Calculated properties

We ran DFT (r2SCAN) on Na3Fe2O6 (C2/m) (remark: the magnetic order is undecided) and found that its magnetic moment is 0.00 μB/atom.

When Ho3Os4Ge13 (Pm-3n) is calculated with DFT (r2SCAN) (remark: 4f moments left out), the magnetic moment is 0.00 μB/atom.